- CoPt₂Zn (space group P4/mmm, No. 123), (111) surface: RPBE (remark: on (111), next to Co and Pt) ΔE‡(O₂* dissociation, RPBE) 0.15 eV, transition-state energy E_TS for dissociative adsorption of O₂ with the RPBE functional -0.67 eV